compound	method	remark	result
isolated Cu adatom on Au(111) at an A step (square microfacet)	transition-state theory on PBEsol with r²SCAN+rVV10's prefactor	the same calculation in r2SCAN+rVV10 missed its lab check on barriers	interlayer mass-transport rate per path, hopping mechanism, downward, at 25 °C 200000 s⁻¹; interlayer mass-transport rate per path, hopping mechanism, downward, at 100 °C 5.4e+06 s⁻¹; interlayer mass-transport rate per path, hopping mechanism, downward, at 250 °C 2.3e+08 s⁻¹; interlayer mass-transport rate per path, hopping mechanism, downward, at 400 °C 1.8e+09 s⁻¹
a single Ni adatom at a close-packed step of fcc Co(100)	transition-state theory on r²SCAN+rVV10 with RPBE's prefactor	this method missed its lab check on barriers	interlayer mass-transport rate per path, hopping mechanism, downward, at 25 °C 0.32 s⁻¹; interlayer mass-transport rate per path, hopping mechanism, downward, at 100 °C 130 s⁻¹; interlayer mass-transport rate per path, hopping mechanism, downward, at 250 °C 120000 s⁻¹; interlayer mass-transport rate per path, hopping mechanism, downward, at 400 °C 5.5e+06 s⁻¹
isolated Pd adatom at the B-type step (triangular microfacet) on Rh(111)	transition-state theory on r²SCAN+rVV10 with PBEsol's prefactor	this method missed its lab check on barriers; the slab's magnetism may be an artefact	interlayer mass-transport rate per path, hopping mechanism, downward, at 25 °C 89 s⁻¹; interlayer mass-transport rate per path, hopping mechanism, downward, at 100 °C 10000 s⁻¹; interlayer mass-transport rate per path, hopping mechanism, downward, at 250 °C 2.2e+06 s⁻¹; interlayer mass-transport rate per path, hopping mechanism, downward, at 400 °C 4.4e+07 s⁻¹
a single Cu adatom at a B step (with a triangular microfacet) of Ag(111)	transition-state theory on PBEsol with r²SCAN+rVV10's prefactor	the same calculation in r2SCAN+rVV10 missed its lab check on barriers	interlayer mass-transport rate per path, hopping mechanism, downward, at 25 °C 68000 s⁻¹; interlayer mass-transport rate per path, hopping mechanism, downward, at 100 °C 2.2e+06 s⁻¹; interlayer mass-transport rate per path, hopping mechanism, downward, at 250 °C 1.2e+08 s⁻¹; interlayer mass-transport rate per path, hopping mechanism, downward, at 400 °C 1e+09 s⁻¹
isolated Ir adatom on Hf(0001) at an A step (square microfacet)	transition-state theory on RPBE with PBEsol's prefactor	the same calculation in r2SCAN+rVV10 missed its lab check on barriers; the slab's magnetism may be an artefact; the prefactor is assumed, and may be tenfold off	interlayer mass-transport rate per path, hopping mechanism, downward, at 25 °C 0.0053 s⁻¹; interlayer mass-transport rate per path, hopping mechanism, downward, at 100 °C 4.8 s⁻¹; interlayer mass-transport rate per path, hopping mechanism, downward, at 250 °C 11000 s⁻¹; interlayer mass-transport rate per path, hopping mechanism, downward, at 400 °C 840000 s⁻¹
isolated Zn adatom at the B-type step (triangular microfacet) on Al(111)	transition-state theory on r²SCAN+rVV10	this method missed its lab check on barriers; only a scale, as the barrier is under 3 kT	interlayer mass-transport rate per path, hopping mechanism, downward, at 25 °C 6.8e+10 s⁻¹; interlayer mass-transport rate per path, hopping mechanism, downward, at 100 °C 1.2e+11 s⁻¹; interlayer mass-transport rate per path, hopping mechanism, downward, at 250 °C 2.4e+11 s⁻¹; interlayer mass-transport rate per path, hopping mechanism, downward, at 400 °C 3.4e+11 s⁻¹
lone iridium adatom at a B step on Ir(111) whose edge has antimony in every second site	transition-state theory on PBEsol with r²SCAN+rVV10's prefactor	the same calculation in r2SCAN+rVV10 missed its lab check on barriers; the adatom is metastable, as it's lower once it enters or rearranges the surface; the added element's arrangement is assumed	interlayer mass-transport rate per path, hopping mechanism, downward, at 25 °C 1.9e-07 s⁻¹
isolated Pt adatom on Ni(111) at an A step (square microfacet)	transition-state theory on RPBE	the same calculation in r2SCAN+rVV10 missed its lab check on barriers	interlayer mass-transport rate per path, hopping mechanism, downward, at 25 °C 12 s⁻¹; interlayer mass-transport rate per path, hopping mechanism, downward, at 100 °C 2100 s⁻¹; interlayer mass-transport rate per path, hopping mechanism, downward, at 250 °C 730000 s⁻¹; interlayer mass-transport rate per path, hopping mechanism, downward, at 400 °C 1.9e+07 s⁻¹
a single Au adatom at a B step (with a triangular microfacet) of Re(0001)	transition-state theory on PBEsol with r²SCAN+rVV10's prefactor	the same calculation in r2SCAN+rVV10 missed its lab check on barriers; only a scale, as the barrier is under 3 kT	interlayer mass-transport rate per path, hopping mechanism, downward, at 400 °C 5.8e+10 s⁻¹
single zirconium adatom at a close-packed step of Nb(110)	transition-state theory on RPBE with PBEsol's prefactor	the same calculation in r2SCAN+rVV10 missed its lab check on barriers; the slab's magnetism may be an artefact	interlayer mass-transport rate per path, hopping mechanism, downward, at 25 °C 2.7e-10 s⁻¹; interlayer mass-transport rate per path, hopping mechanism, downward, at 100 °C 6.7e-06 s⁻¹; interlayer mass-transport rate per path, hopping mechanism, downward, at 250 °C 0.70 s⁻¹; interlayer mass-transport rate per path, hopping mechanism, downward, at 400 °C 420 s⁻¹
single niobium adatom at a close-packed step of Cu(100)	transition-state theory on PBEsol with r²SCAN+rVV10's prefactor	the same calculation in r2SCAN+rVV10 missed its lab check on barriers; the adatom is metastable, as it's lower once it enters or rearranges the surface; functionals disagree on its spin	interlayer mass-transport rate per path, hopping mechanism, downward, at 25 °C 3.9e-11 s⁻¹; interlayer mass-transport rate per path, hopping mechanism, downward, at 100 °C 1.6e-06 s⁻¹; interlayer mass-transport rate per path, hopping mechanism, downward, at 250 °C 0.30 s⁻¹; interlayer mass-transport rate per path, hopping mechanism, downward, at 400 °C 250 s⁻¹
a single Nb adatom at a close-packed step of W(110)	transition-state theory on PBEsol with r²SCAN+rVV10's prefactor	the same calculation in r2SCAN+rVV10 missed its lab check on barriers	interlayer mass-transport rate per path, hopping mechanism, downward, at 25 °C 4.9e-21 s⁻¹; interlayer mass-transport rate per path, hopping mechanism, downward, at 100 °C 1.9e-14 s⁻¹; interlayer mass-transport rate per path, hopping mechanism, downward, at 250 °C 6.1e-07 s⁻¹; interlayer mass-transport rate per path, hopping mechanism, downward, at 400 °C 0.0089 s⁻¹
isolated Sn adatom on Pd(111) at an A step (square microfacet)	transition-state theory on PBEsol	the same calculation in r2SCAN+rVV10 missed its lab check on barriers	interlayer mass-transport rate per path, hopping mechanism, downward, at 25 °C 56 s⁻¹; interlayer mass-transport rate per path, hopping mechanism, downward, at 100 °C 7100 s⁻¹; interlayer mass-transport rate per path, hopping mechanism, downward, at 250 °C 1.8e+06 s⁻¹; interlayer mass-transport rate per path, hopping mechanism, downward, at 400 °C 3.8e+07 s⁻¹
single tungsten adatom at a close-packed step of Ta(110)	transition-state theory on RPBE with PBEsol's prefactor	the same calculation in r2SCAN+rVV10 missed its lab check on barriers	interlayer mass-transport rate per path, hopping mechanism, downward, at 25 °C 8.3e-28 s⁻¹; interlayer mass-transport rate per path, hopping mechanism, downward, at 100 °C 7e-20 s⁻¹; interlayer mass-transport rate per path, hopping mechanism, downward, at 250 °C 7.7e-11 s⁻¹; interlayer mass-transport rate per path, hopping mechanism, downward, at 400 °C 7.8e-06 s⁻¹
a single Bi adatom at a close-packed step of Mo(110)	transition-state theory on RPBE with r²SCAN+rVV10's prefactor	the same calculation in r2SCAN+rVV10 missed its lab check on barriers	interlayer mass-transport rate per path, hopping mechanism, downward, at 25 °C 2.1 s⁻¹; interlayer mass-transport rate per path, hopping mechanism, downward, at 100 °C 500 s⁻¹; interlayer mass-transport rate per path, hopping mechanism, downward, at 250 °C 250000 s⁻¹; interlayer mass-transport rate per path, hopping mechanism, downward, at 400 °C 7.7e+06 s⁻¹
isolated Mn adatom on Zn(0001) at an A step (square microfacet)	transition-state theory on PBEsol with r²SCAN+rVV10's prefactor	the same calculation in r2SCAN+rVV10 missed its lab check on barriers; the adatom is metastable, as it's lower once it enters or rearranges the surface	interlayer mass-transport rate per path, hopping mechanism, downward, at 25 °C 1.2e+07 s⁻¹; interlayer mass-transport rate per path, hopping mechanism, downward, at 100 °C 1.7e+08 s⁻¹; interlayer mass-transport rate per path, hopping mechanism, downward, at 250 °C 3.5e+09 s⁻¹; interlayer mass-transport rate per path, hopping mechanism, downward, at 400 °C 1.8e+10 s⁻¹
isolated Zr adatom on Os(0001) at an A step (square microfacet)	transition-state theory on RPBE with r²SCAN+rVV10's prefactor	the same calculation in r2SCAN+rVV10 missed its lab check on barriers	interlayer mass-transport rate per path, hopping mechanism, downward, at 25 °C 33 s⁻¹; interlayer mass-transport rate per path, hopping mechanism, downward, at 100 °C 5200 s⁻¹; interlayer mass-transport rate per path, hopping mechanism, downward, at 250 °C 1.7e+06 s⁻¹; interlayer mass-transport rate per path, hopping mechanism, downward, at 400 °C 4e+07 s⁻¹